At the mBEEF level, a neutral missing nitrogen atom (VN) (site 2 of 4) in Ga2Al3N4P in R3m, rhombohedral (30-atom cell) shows a density of states within about 0.4 eV of the Fermi energy of 0.126 states/eV per atom.
According to PET-OMat-S (machine-learned potential), MgSc2Au2 in P4/mbm, tetragonal has a compression modulus of 84 GPa.
At the r²SCAN level, Rh2NiPtGe2 in P-4m2, tetragonal shows a density ρ of 11.05 g/cc, an average distance from each atom to its closest neighbor of 2.443 angstrom, a mean interatomic distance between platinum and its 4 nearest neighbouring atoms of 2.485 angstrom and a mean interatomic distance between nickel and its 4 nearest neighbouring atoms of 2.422 angstrom.
At the PBEsol+SOC level, Co3Zn(110) in P4/mmm, tetragonal (3.6 Å film) shows a net spin moment of 1.3 μB per atom.
According to r2SCAN+rVV10, molybdenum substituting for germanium (MoGe) in inverse Heusler Fe2CoGe (12.5% Mo) has a density of states within about 0.4 eV of the Fermi energy of 0.564 states/eV per atom, a spin polarisation in the vicinity of the Fermi level of -29.36 %, a M_tot per cell of 46.03 μB and a highest spin magnetic moment among all atomic sites of 2.944 μB.
At the GGA-PBEsol level, the (111) surface of Tl2ReCl6 in Fm-3m (22.5 Å film) (remark: not the ground state) shows an E_vac − E_CBM of 4.9 eV.
According to LDA, the (100) surface of Na2CN2 in C2/m (14.2 Å film) has an IP of 4.4 eV.
At the HISS level, Zr2MnRh(110) in P4/mmm, tetragonal (11.3 Å film) (remark: doubtful: the run may have ended in a false, metastable or unconverged electronic or spin state) shows a net spin moment of 0.3 μB per atom.
At the r²SCAN level, Co substituting for Cr in Mo3Cr in Pm-3n (1 in 8) shows a unit-cell parameter a of 4.900 angstrom, an average distance from the dopant site to its 12 nearest neighbors of 2.735 angstrom and a relative change in volume per atom of -0.431 %.
At the mTASK level, the (100) surface of In3Al2P4As in C2 (18.2 Å film) shows an E_vac − E_CBM of 3.4 eV.
At the PET-OMat-S (machine-learned potential) level, Ba4PdCuZn2 in P-6m2, hexagonal (remark: without LO-TO splitting) shows a highest phonon wavenumber at q = 0 (without LO–TO splitting) of 152 cm^-1.
According to GGA-PBEsol, ZnGa2Po2Te2 in C2, monoclinic has a volume of 31 Å3/atom.
At the GGA-PBEsol level, HfVGe(001) in P4/nmm, tetragonal (7.2 Å film) shows an E_vac − EF of 3.4 eV.
At the HSE level, niobium substituting for calcium (NbCa) in Ca4Al6O13 (C4A3) in I-43m, cubic (1 in 8) shows a calculated widest DOS gap near the Fermi level EF of 3.042 eV, a calculated HOMO-LUMO gap of 1.418 eV, a M_tot per cell of 3 μB and a highest spin magnetic moment among all atomic sites of 1.816 μB.
According to N12, calcium substituting for strontium (CaSr) in Sr2Pd3GaGe4 in C222, orthorhombic (1 in 6) (remark: doubtful: it includes the strain energy of another functional's geometry) has a substitution energy E_sub of 0.1 eV.
According to optPBE-vdW, TiBr2I in Ama2, orthorhombic has a density of states within about 0.4 eV of the Fermi energy of 1.103 states/eV per atom and a highest spin magnetic moment among all atomic sites of 0.145 μB.
At the HSEsol level, LiMnF4 in P2_1/c, monoclinic shows a net spin moment of 0.7 μB per atom.
At the GGA-PBEsol level, a (100) film of Ta3V2C5 (about 9 Å thick ({211} on the underlying cubic axes)) shows an E_vac − EF of 4.2 eV.
At the GGA-PBEsol level, ordered AlP0.5As0.5(11-20) in P-6m2, hexagonal (7.3 Å film) shows a surface energy γ of 0.7 J m-2.
According to EV93, Ta2WN3 in P-6m2 has a density of states within about 0.2 eV of the Fermi energy of 0.370 states/eV per atom.
At the r²SCAN level, Co5NiAl6(100) in P2/m, monoclinic (18.0 Å film) shows a surface energy γ of 2.2 J m-2.
At the PBEsol+SOC level, nickel substituting for molybdenum (NiMo) in scheelite-type calcium molybdenum oxide in I4_1/a, tetragonal (1 in 4) shows a M_tot per cell of 3.972 μB, a highest spin magnetic moment among all atomic sites of 1.373 μB and a magnitude of the largest atomic orbital magnetic moment of 0.007 μB.
According to WC, TiMnCoGe(110) in F-43m, cubic (8.1 Å film) has an E_vac − EF of 4.2 eV.
At the GGA-PBEsol level, the (100) surface of ZrAl2Si in I4/mmm (5.7 Å film) (remark: doubtful) shows a density of states within about 0.2 eV of the Fermi energy of 0.555 states/eV per atom.